First-principles data

At the HSE06 ΔSCF on r2SCAN geometries level, an In atom (neighbours O at 2.06, 2.09, 2.20, 2.25, 2.30 and 2.31 Å; nearest metal Zn at 2.85 Å) in amorphous oxide of In and Zn in the atomic ratio 1:5 (defect-free, quenched sample 3) (remark: not checked against measurements; a learned potential made the glass) shows a core-level In 3d binding-energy shift (relative to its element's mean in the defect-free film) of -0.36 eV.
According to PBEsol, the band of the wag of GeH2 bonded to Ge (mixed with the rock of GeH2 bonded to Ge; the lower in wavenumber of 2 such; one mode per cell) at the reacting site after the step Ge2H6(g) → Ge2H5* + H* (at the two atoms of one dimer (bare Ge and bare Ge)) on clean Si(001)-2×1 (2.4 nm² cell) (remark: not checked against measurements; the product may have lower forms) has an infrared intensity (per cell, field normal to the surface) of 12 km/mol.
At the RPBE on r2SCAN+rVV10 geometries level, the Cr(001)/P4mm-PbZr0.5Ti0.5O3(001)/Cr(001) junction in short circuit (16 cation planes thick, ending in (Zr,Ti)O2 below and PbO above, ordered alloy, bcc Cr strained to fit the film, abrupt single-domain model, polarized away from the top interface) (remark: not checked against measurements; sensitive to spin; carriers spilled into the film in r2SCAN+rVV10, so barriers and fields reflect a pinned band edge, not the interface) shows an out-of-plane electric field in the film (negative if it opposes the polarization) of -0.7 MV/cm.
According to one-shot HSE06 on r2SCAN+rVV10 orbitals and geometries, a free-standing (01-11) La2O3 slab (hexagonal, P-3m1) comprising 6 cation layers (indexed on a 3.9 × 3.9 × 6.1 Å cell, 2×1 cell, with 8 H2O taken up on each face per 55 Å² cell) (remark: not checked against measurements) has an energy relative to the bulk hexagonal (P-3m1) phase and free H2O at 0 K of -327.7 meV per cation.
According to non-spin-polarized r2SCAN+rVV10//rev-vdW-DF2, the reaction Si3H8* + Br* → SiH3SiH2SiH2* + HBr* on hexagonal MoSi2(10-11) (remark: the same calculation in rev-vdW-DF2 missed its lab check; these minima needn't be the lowest) has a forward barrier from the local minimum just before the transition state of 1.666 eV and a reverse barrier from the local minimum just after the transition state of 0.968 eV.
At the PBEsol ΔSCF on HSE06 geometries level, a Hf atom (bonded to 7 O at 2.01 to 2.71 Å and 1 N at 2.25 Å; at the SiO2/HfO2 interface nearest the channel's upper face) in a stack of dielectric stack of HfO2 on nitrided SiO2 on the (001) surface of silicon (remark: atoms' shifts narrowly missed their lab check; one small model of the interface; a final state kept from drawing electrons into an empty level; the frozen core made Hf's shifts 21% too large in test molecules) shows a core-level Hf 4f binding-energy shift (relative to the mean line inside the amorphous HfO2) of 0.49 eV, an initial-state part of the Hf 4f shift (relative to the mean line inside the amorphous HfO2) of 0.50 eV and a final-state (screening) part of the Hf 4f shift (relative to the mean line inside the amorphous HfO2) of -0.01 eV.
According to r2SCAN molecular dynamics, a PKA on the Si sublattice of disilicon dinitride oxide (Si2N2O) (sinoite structure, axes c < b < a, bonded to 3 N and 1 O, 200-atom cell at 0 K, kicked about 3° off the line of one of its bonds, towards that neighbour, 3° from pointing at a bonded neighbour, 97° from the c axis, on a line that passes 0.1 Å from the O atom 1.6 Å ahead, one trajectory after a recoil of 32.6 eV) has a potential energy over the perfect crystal's (at 415.71 fs) of 11.76 eV.
According to HISS, an In dangling bond (backed by two P and one O) near the interface of Al2O3 on In-terminated InP(001) (0.5 Å into the InP from interface 1, the upper cation-terminated (001) face of InP against Al2O3, total charge -1, reaction: In-H + H in a bond of the channel → bare In + H2) (remark: one path at one site in one model; the bonds that change differ from those named; not checked against measurements) has an energy of the initial state relative to the neutral dangling bond alone, H2 in the gas and an electron at the conduction edge of InP of 0.39 eV, an energy of the transition state relative to the neutral dangling bond alone, H2 in the gas and an electron at the conduction edge of InP of 1.57 eV and an energy of the final state relative to the neutral dangling bond alone, H2 in the gas and an electron at the conduction edge of InP of -0.05 eV.
According to HSE06, a vanadium-on-boron substitution in cubic boron nitride (BN) (F-43m, no. 216) (charge -1, spin 3/2, about C3v symmetry, nucleus: B with 4 N at 1.50 to 1.59 Å, 2.57 Å from the atom with the most spin, mean of 3 alike) (remark: in a test radical the isotropic part was over 25% off the all-electron value) has an isotropic ¹¹B hyperfine coupling a of 3.07 MHz and an axial ¹¹B hyperfine coupling b (A∥ = a + 2b) of 1.35 MHz.
At the B3LYP-D4/C-PCM with no outer waters level, the monocation [Ru(HSO4)(H2O)5]⁺ in water solution (octahedral, singlet, ligand bound by 1 sulfuryl O, protonated at sulfuryl O; ligand, in any protonation state: sulfate) shows a O-H bond length of the most positive H of 0.974 Å, a zero-point energy of 412.2 kJ/mol and a coordination number of Ru of 6.
At the r2SCAN+rVV10 level, the band of the Hf-N stretch of NH bonded to Al and Hf (one mode per cell) at the reacting site after the step N-H* + N-Hf(NH2)3* → (N)2Hf(NH2)2* + NH3 (earlier: HfCl4 binds at N-H and loses Cl as HCl, then NH3 replaces the grafted group's Cl with NH2, releasing HCl (three times)) on AlN(10-10), with one NH2 on each top Al and one H on each top N (0.9 nm² cell) (remark: not checked against measurements; the product may have lower forms; less sure, as it couples to atoms that were held) shows an infrared intensity (per cell, field normal to the surface) of 2.6 km/mol.
At the PBEsol level, Tm-doped monoclinic HfO2 (P21/c) with Tm on 6.25% of cation sites and charge-compensating vacancies on 1.56% of O sites (stress-free, one quasi-random Hf30Tm2O63 cell) shows a mean static permittivity (at fixed strain) of 18.0, a lowest principal static permittivity (at fixed strain) of 15.0, a middle principal static permittivity (at fixed strain) of 18.7 and a highest principal static permittivity (at fixed strain) of 20.3.
At the PBEsol ΔSCF on r2SCAN+rVV10 geometries level, a surface Ti atom (bonded to 5 O, and to N of the adsorbate; 0.8 Å below the adsorbate-free surface's top heavy atom) beside intact adsorbed NF3 on clean anatase TiO2(101) surface (coverage 0.86 per nm²) (remark: its lab check passed, but had no case like this; its calibration, in a metal, may not carry over; at best metastable, as a reacted form is lower; less sure for a transition metal in a compound) shows a core-level Ti 2p3/2 binding energy (from the vacuum level of the adsorbate-free surface, calibrated to one measured line) of 462.91 eV.
According to ωB97M-V/SMD//B3LYP-D4, the second transition state in the aqueous cleavage of the Si-N bond of Si(SiH3)2(NH2)-NHSiH3 (a cluster model of silicon-rich nitride) by water (helped by H3PO4) (3 further explicit waters, etchant at 1 mol/L, associative path; at this point: H transfer) has a Si-N Wiberg bond order (bond to the leaving group) of 0.69, an intrinsic atomic orbital charge on the central Si of 0.88 e and an intrinsic atomic orbital charge on the leaving N of -1.04 e.
At the r2SCAN+rVV10 level, the reaction YBr2* + F* + SiBr4(g) → YBr3* + SiFBr3(g) at a top Y atom (originally bonded to 8 F) on (010) YF3 surface (1.66 nm² cell) (remark: not checked against measurements) shows a reaction energy of the ligand's uptake of -0.43 eV.
At the r2SCAN+rVV10//rev-vdW-DF2 level, RuF4 adsorbed on the Al/Ru-terminated RuAl(110) surface (remark: the same calculation in rev-vdW-DF2 missed its lab check; the energy of spin polarization is rev-vdW-DF2's; some starts fell apart, so it may be short-lived; the slab's lower magnetic state isn't used) shows an adsorption energy (negative if bound) of -5.11 eV and a formation energy (against Ru(s), HF(g) and H2(g)) of -1.54 eV.
At the r2SCAN level, Ti substitution for Hf at the (011) twin boundary in m-HfO2 (substituting on the most open Hf site, charge 0, one solute atom per 1.13 nm²) (remark: not checked against measurements) shows a segregation energy from a substitutional site in bulk HfO2 (negative if bound) of -0.42 eV.
At the RPBE on rescaled rev-vdW-DF2 geometries level, Mg in place of one Si atom 0.5 Å below the Si/Ti-terminated C54-TiSi2(131) surface (axes a < b < c) (remark: the same calculation in rev-vdW-DF2 missed its lab check on pure metals) shows a substitution energy (Mg taken from solid Mg, Si returned to solid Si) of 0.47 eV and a segregation energy (from the like site 4.6 Å deep, negative if this site is favored) of -1.07 eV.
At the r2SCAN ΔSCF on r2SCAN+rVV10 geometries level, an N atom (in a molecule with no bond to the surface; bonded to H, N and C; donating an H bond to N) of intact adsorbed benzotriazole on NH2- and NH-covered beta-phase Si3N4(0001) (6.0 and 6.0 per nm², respectively) (coverage 0.67 per nm²) (remark: not checked against measurements) shows a core-level N 1s binding-energy shift (relative to N bonded to H, C and N in gaseous benzotriazole) of -2.26 eV, an initial-state part of the N 1s shift (relative to N bonded to H, C and N in gaseous benzotriazole) of -1.14 eV and a final-state (screening) part of the N 1s shift (relative to N bonded to H, C and N in gaseous benzotriazole) of -1.12 eV.
According to PBE0-D3(BJ) on r2SCAN+rVV10 geometries, the reaction W-O + HF → W-F + H-O of one molecule with one W-O bond in amorphous WO3 (at one 1.69 Å bond picked as typical, with the attacked W bonded to 6 O, and the leaving O to 1 W) (remark: a learned potential made the glass; its cells are open ones, with large voids) has a theoretical gap of the cell at Γ (before the molecule comes) of 4.34 eV and a theoretical gap of the cell at Γ (with the molecule beside it, before it reacts) of 4.34 eV.
According to HSE06, Al_Si near the SiO2/Al0.25Ga0.75N polar-face interfaces (1.9 Å into the amorphous SiO2 from interface 2, the N face, (000-1), of Al0.25Ga0.75N against SiO2, at a site bonded to 1 N + 3 O) (remark: one site in one model; shallow levels aren't counted; includes a wider rearrangement of the stack) has a stable charge with the Fermi level at the VBM of Al0.25Ga0.75N of 1 e and a stable charge with the Fermi level at the CBM of Al0.25Ga0.75N of -1 e.
According to r2SCAN-D4//ωB97X-D3(BJ), the gas-phase dissociation AsH2(NiPr2) → AsH2 + NiPr2 (remark: not checked against measurements) has a bond dissociation energy at 0 K of 1.90 eV.
At the r2SCAN level, the Cl-Cl pair (Cl off-centre on a vacant Ru site) in Ru (P63/mmc) (96-site supercell, 4.21 Å apart, on lattice sites 4.27 Å apart, sharing no host neighbours, each Cl beside 3 Ru) shows a change in the relaxation volume on pairing of 0.7 Å³, a largest displacement of a host atom of 0.10 Å, a Bader charge of Cl (the lower of its 2 distinct values) of -0.47 e, a Bader charge of Cl (the higher of its 2 distinct values) of -0.46 e, a shortest Cl-Ru distance (the lower of its 2 distinct values) of 2.26 Å and a shortest Cl-Ru distance (the higher of its 2 distinct values) of 2.29 Å.
According to r2SCAN + defect scattering theory, N at a vacancy of Ni near Ni on Al's site in trigonal Ni2Al3 intermetallic (P-3m1, no. 164) (replacing one 2d Al atom) (remark: not checked against measurements; another form has nearly the same energy) has a residual resistivity in the dilute limit (averaged over directions) of 40.0 μΩ cm per at.%, a residual resistivity in the dilute limit (along a) of 32.9 μΩ cm per at.% and a residual resistivity in the dilute limit (along c) of 54.3 μΩ cm per at.%.